Computed values

* CoWO3F2 (Cmcm, No. 63): r2SCAN+U electron effective mass along a 0.99 m₀, electron effective mass along [001] 4.2 m₀, electron effective mass me* along the b direction 6.9 m₀
* Ca5Al2As6 (calcium aluminum arsenide) (Pbam, No. 55): DFT-r2SCAN electron effective mass me* along the b direction 0.28 m₀, electron effective mass along [001] 0.34 m₀, electron effective mass along a 1.7 m₀
* MnGa4O8 (manganese gallium oxide) (C2/m, No. 12): r2SCAN+U electron effective mass me* along the b direction 3.2 m₀, electron mass 4° off the a-axis 43 m₀
* cryolite-type sodium aluminum hexahydride: DFT-r2SCAN electron effective mass me* along the b direction 0.41 m₀, electron effective mass at 15° from the normal to the ab plane 0.46 m₀, electron mass 15° off the a-axis 0.51 m₀
* Ca3CoMnO6 (C2/c): r2SCAN+U electron m* at 10° relative to the c axis 3.5 m₀, electron effective mass me* along the b direction 6.0 m₀, electron effective mass m* along a direction tilted 10° from the reciprocal axis a* 6.4 m₀
* C16H12O3 (P2_1, No. 4): r2SCAN+rVV10 electron effective mass me* along the b direction 0.94 m₀, electron mass 10° off the a-axis 46 m₀
* La2FeN3 (lanthanum iron nitride) (C2/c, No. 15): DFT-r2SCAN electron m* at 14° relative to the c axis 0.87 m₀, electron effective mass perpendicular to that direction 0.59 m₀
* NiV2Te2O10 (P-1, No. 2): r2SCAN+U electron effective mass at 39° from the normal to the ac plane 2.4 m₀, electron effective mass at 40° from the normal to the ab plane 7.5 m₀, electron mass 3° off the a-axis 18 m₀
* BaMnWO6 (barium manganese tungsten oxide) (P312, No. 149): r2SCAN+U in-plane (ab) electron effective mass 2.1 m₀, electron effective mass along [001] 15 m₀
* Sr2UVS6 (strontium uranium vanadium sulfide) (P-1, No. 2): DFT-r2SCAN electron m* at 10° relative to the c axis 1.1 m₀, effective mass of electrons at an angle of 22° to [110] 2.1 m₀, effective mass of electrons at an angle of 15° to [1−10] 8.4 m₀
* Ba2InAsTe5 (Cmc2_1, No. 36): r2SCAN+rVV10 electron effective mass along a 0.17 m₀, electron effective mass along [001] 1.6 m₀, electron effective mass me* along the b direction 6.4 m₀
* Li4NiWO6 (C2): r2SCAN+U electron effective mass m* along a direction tilted 2° from the reciprocal axis a* 2.1 m₀, electron effective mass me* along the b direction 2.7 m₀, electron m* at 2° relative to the c axis 3.4 m₀